In2Ga2AlAs3P2 in Cm | AM05 (remark: doubtful: it includes the strain energy of another functional's geometry) | ΔE_mix vs. Imm2 In2Ga2AlP5 and Imm2 In2Ga2AlAs5 6.729 meV/atom